Calculated properties

| formula | symmetry | method | result | expt. |
|---|---|---|---|---|
| AlN | F-43m | DD-r2SCANH | calculated E_gap 5.59 eV | band gap = 5.4 eV (zincblende, 298 K) |
| Zn2ScAlSeS4 (01-12) surface | R3m, No. 160 | r2SCAN+rVV10 | surface energy γ 0.69 J m⁻² | - |